DFT results

At the PBEsol level, NiPtAg2O4 in P2/m ([010] axis strained uniaxially by +3%) (remark: doubtful: the gap is so narrow that the bands may be crossed or inverted) shows a theoretical band gap Eg of 0.10 eV.

According to LDA, LaNi3ZnAl in P2/m has a theoretical band gap Eg of 0.00 eV.

At the WC level, Cu3TaS2Te2 in Cmm2 shows a theoretical band gap Eg of 1.22 eV.

At the MN12-SX level, magnesium aluminate (MgAl2O4) in Imma shows a theoretical band gap Eg of 7.00 eV.